DFT results

With HSE06@PBE, we obtain for ordered MoS0.5Se1.5 (P2/m) a theoretical band gap of 1.12 eV.

With PBEsol+D3(BJ), we obtain for the (110) surface of MgO (Fm-3m) (9.0 Å film) an ionization energy of 4.38 eV. Measurements on MgO (Fm-3m) find an ionisation energy of 6.7 eV (MIES).

Calculations on Ni3PdGe2Si2 (Pm) with RPBE yield a density of states within about 0.4 eV of the Fermi level of 0.340 states/eV per atom and an energy of mixing from Ni2GeSi and Pd2GeSi in the Pmc21 structure of 17.83 meV/atom.

With DFT (r2SCAN), we obtain for the (0001) surface plane of intermetallic Au2Cu (P-3m1) (20.1 Å film) a work function of 4.83 eV.